With DFT-r2SCAN, we obtain for Rh2O3(II)-type Fe2O3 (Pbcn) a maximum distance from Fe to its first-shell neighbors of 2.160 Å.
Calculations on FeNi5 (#65) (uniaxial strain ε = +1.5% along [001]) with DFT-PBEsol yield a maximum distance from Fe to its first-shell neighbors of 2.476 Å and a mean transverse strain ε_trans of -0.524 %.
With DFT-PBEsol, we obtain for Fe2Sb3 (#167) (+0.75% isotropic strain within the (0001) plane) (remark: doubtful) a maximum distance from Fe to its first-shell neighbors of 2.562 Å.